Calculated properties

According to r2SCAN+rVV10 shifted to the HSE06 gap, Tl3US4 (space group Cmmm) has an a-axis refractive index at 589 nm of 3.05, a RI at 589 nm (along b) of 3.26 and a refractive index n in the crystallographic c direction at λ = 589 nm of 3.12.
At the r2SCAN level, La₃Rh₂Ag₂Ge₄ (space group Immm) shows an imaginary dielectric function ε2 (interband only) at 0.5 eV of 50, an imaginary dielectric function ε2 (interband only) at 0.75 eV of 26, an imaginary dielectric function ε2 (interband only) at 1 eV of 27, an imaginary dielectric function ε2 (interband only) at 1.25 eV of 18, an imaginary dielectric function ε2 (interband only) at 1.5 eV of 15 and an imaginary dielectric function ε2 (interband only) at 2 eV of 14.
At the r2SCAN level, Ca₅Ag₂Sn (space group I4/mcm) shows a calculated band gap with SOC of 0.00 eV.
At the r2SCAN level, AgF (space group P-6m2) shows a ⟨V_Bader⟩(Ag) of 16.7 Å^3 and a ⟨V_Bader⟩(F) of 11.6 Å^3.
According to r2SCAN+rVV10, Ba₃As₂S₈ (space group R3̄m) has an energy above hull (E_hull) of 42 meV atom⁻¹, a cohesion energy of 4.17 eV/atom and a mass density of 3.97 g/cc.
According to r2SCAN, MgRuPtGa (space group F-43m) has an optical reflectivity R at 450 nm of 44 %, an optical reflectivity R at 550 nm of 50 %, an optical reflectivity R at 633 nm of 51 % and an optical reflectivity R at 650 nm of 51 %.
According to r2SCAN shifted to the HSE06 gap, BaCaMnS3 (space group Pnma) has a calculated absorption onset energy minus bandgap of 0.51 eV, a photon energy at which the direct absorption coefficient reaches 10 μm⁻¹ of 3.57 eV, a linear absorption coefficient (direct transitions, 589 nm) of 0.00 per μm and an ideal solar cell efficiency for a 0.5 μm thick absorber with direct absorption only of 2.9 %.
According to r2SCAN, YNiZnGa₂ (space group I4̄m2) has a L* of 70, a colour parameter a* of 3, a b* coordinate in CIELAB colour space of -4 and a CIELAB chroma of 5.
At the r2SCAN level, Sr₂Pt₃Si₅ (space group Ibam) shows a calculated band gap with SOC of 0.00 eV.
According to r2SCAN, Ca8Rh3Pt2 (space group Cmmm) has a calculated band gap with SOC of 0.00 eV.
According to r2SCAN, ScPd (space group Pnma) has a ρλ product along the least favorable axis of 25.7 ×10⁻¹⁶ Ω m².
At the r2SCAN level, CsCa(NO₂)₃ (space group R3) shows a r²SCAN bandgap excluding SOC of 3.11 eV.